CsKPtF6 in F-43m, no. 216 by LDA => E_form -2.34 eV per atom
AlGe2TaO6 in P4/mmm, no. 123 by GGA-PBE (remark: doubtful: it includes the strain energy of another functional's geometry) => E_form -1.98 eV per atom